Calculations on a neutral O-site vacancy (V_O) (site 6 of 6) in AuRbI₄O₁₂ in P1 (vs. pure elements, 36 atoms/cell) with DFT (PBEsol) (remark: doubtful: it relaxed to a cell whose proportions differ from the given one's by over 8%) yield a formation enthalpy of 1.3 eV.

With DFT (PBEsol), we obtain for a neutral Y-on-Ga antisite defect (Y_Ga) in ordered YGa₁.₅Al₁.₅ in R-3m (vs. pure elements, 32 atoms/cell) a formation enthalpy of 0.3 eV.

Calculations on a neutral Nb vacancy (site 1 of 3) in Ti4Nb3 in P21/m (28-atom cell, Nb-rich) with HSE06 hybrid DFT (remark: doubtful: it includes the strain energy of another functional's geometry) yield a formation enthalpy of 2.0 eV.

With DFT-LDA, we obtain for neutral interstitial Cu (Cuᵢ) in Cu₈AgSe₆ in R-3 (vs. pure elements, 30 atoms/cell) (remark: doubtful: it includes the strain energy of another functional's geometry) a formation enthalpy of 0.2 eV.